First-principles data

Calculations on P-4m2 InGaP2(112) [zincblende (110)] on R3c BiFeO3(11-20) with r²SCAN+rVV10 with HSE06 band edges yield a valence band offset ΔEv (positive if lower in BiFeO3) of 1.56 eV and a conduction band offset ΔEc (positive if lower in BiFeO3) of -0.04 eV.
Calculations on Pnnm RuSb2(101) on I41/amd Mg2NF(001) with r²SCAN+rVV10 yield a work of separation (WoS) of 1.01 J m-2, a minimum interfacial distance of 2.24 angstrom and an interfacial dipole energy of 1.56 eV.
With r²SCAN+rVV10, we obtain for a hexagonal C (0001)/rhombohedral CuGaO2 (01-12) stack (remark: this method failed a lab check: work of separation) a work of separation (WoS) of 0.41 J m-2.
Calculations on an a-Si0.6La0.4O1.8 gate dielectric on InGaAs2 with r2SCAN (remark: a learned potential made the glass; this method failed its lab check) yield a gate insulator density ρ_ins of 4.076 g/cm^3 and an electronic contribution to the insulator's dielectric constant of 2.962.
With r²SCAN+rVV10, we obtain for Cu(001) on S-ended Ti2SC(0001) (211 MAX structure) an interfacial cleavage energy of 2.08 J m-2, a Wad (capped at 2γ_metal) of 2.08 J m-2, a contact angle (CA) of 88 deg and an equilibrium interfacial distance d0 of 1.99 angstrom.
Calculations on Fm-3m BaF2(110) on P4/nmm BaZrN2(001) with r²SCAN+rVV10 yield a work of separation (WoS) of 0.90 J m-2, a minimum interfacial distance of 2.64 angstrom and an interfacial dipole energy of 0.06 eV.
With r²SCAN+rVV10, we obtain for an orthorhombic CoAsS (010)/hexagonal InN (10-10) stack a work of separation (WoS) of 1.42 J m-2, a minimum interfacial distance of 1.71 angstrom and an interfacial dipole energy of 0.69 eV.
With r²SCAN+rVV10 with HSE06 band edges, we obtain for P-4m2 InGaP2(100) [zincblende (110)] on P63mc InN(11-20) a valence band offset ΔEv (positive if lower in InN) of 0.52 eV and a conduction band offset ΔEc (positive if lower in InN) of 1.61 eV.